1. PdSi<sub>3</sub>P<sub>4</sub> in I-42m, tetragonal: r2SCAN meta-GGA formation energy from the elements -0.25 eV per atom
2. C6H8MnN2O4S in Cmcm: r²SCAN+rVV10 formation energy from the elements -0.57 eV per atom
3. lithium magnesium hydride (Li<sub>2</sub>Mg<sub>5</sub>H<sub>12</sub>) in C2/m, monoclinic: r2SCAN meta-GGA formation energy from the elements -0.24 eV per atom
4. Tl<sub>2</sub>SeBr<sub>6</sub> in I4/m, tetragonal: r²SCAN+rVV10 formation energy from the elements -0.56 eV per atom
5. C19H17BrO2 in P-1: r²SCAN+rVV10 formation energy from the elements -0.10 eV per atom
6. calcium zirconium ruthenium oxide (CaZrRuO<sub>6</sub>) in P-31c, trigonal: r2SCAN meta-GGA formation energy from the elements -2.34 eV per atom
7. lanthanum yttrium telluride (La<sub>3</sub>YTe<sub>6</sub>) in Pnnm, orthorhombic: r²SCAN+rVV10 formation energy from the elements -1.84 eV per atom
8. Sc5CoPd2 in Pbam: r2SCAN meta-GGA formation energy from the elements -0.52 eV per atom
9. intermetallic Hf<sub>2</sub>Ti<sub>3</sub>In<sub>3</sub> in Immm, orthorhombic: r2SCAN meta-GGA formation energy from the elements -0.23 eV per atom
10. intermetallic Pt<sub>4</sub>Cu<sub>3</sub> in C2/m, monoclinic: r2SCAN meta-GGA formation energy from the elements -0.13 eV per atom
11. rhenium phosphide (ReP<sub>4</sub>) in Pbca, orthorhombic: r2SCAN meta-GGA formation energy from the elements -0.40 eV per atom
12. CoFe<sub>5</sub>(PO<sub>4</sub>)<sub>6</sub> in R3, rhombohedral: r²SCAN+U formation energy from the elements -2.11 eV per atom
13. C<sub>9</sub>H<sub>17</sub>NO<sub>3</sub> in P2<sub>1</sub>, monoclinic: r²SCAN+rVV10 formation energy from the elements -0.38 eV per atom
14. BeBrF in P2<sub>1</sub>/c, monoclinic: r²SCAN+rVV10 formation energy from the elements -2.32 eV per atom
15. Ti2WZn in P4/mmm: r2SCAN meta-GGA formation energy from the elements -0.14 eV per atom
16. intermetallic MgIn<sub>11</sub> in P4/mmm, tetragonal: r2SCAN meta-GGA formation energy from the elements -0.02 eV per atom
17. Rb10Se4S in I4/m: r²SCAN+rVV10 formation energy from the elements -1.25 eV per atom
18. Li2TcO4 in I-42d: r2SCAN meta-GGA formation energy from the elements -1.87 eV per atom
19. EuMoO<sub>4</sub>F in P2<sub>1</sub>/c, monoclinic: r2SCAN meta-GGA formation energy from the elements -2.81 eV per atom
20. intermetallic Cu<sub>3</sub>Ag in I4/mmm, tetragonal: r2SCAN meta-GGA formation energy from the elements 0.10 eV per atom
21. intermetallic Ca<sub>2</sub>PtCu<sub>3</sub>Ga<sub>4</sub> in P-4m2, tetragonal: r2SCAN meta-GGA formation energy from the elements -0.49 eV per atom
22. intermetallic Y<sub>5</sub>Ni<sub>3</sub> in P6<sub>3</sub>/mcm, hexagonal: r2SCAN meta-GGA formation energy from the elements -0.20 eV per atom
23. intermetallic Ni<sub>5</sub>Cu<sub>2</sub>Al in Pbam, orthorhombic: r2SCAN meta-GGA formation energy from the elements -0.14 eV per atom
24. BaHf(AsO4)2 in P-3: r2SCAN meta-GGA formation energy from the elements -2.40 eV per atom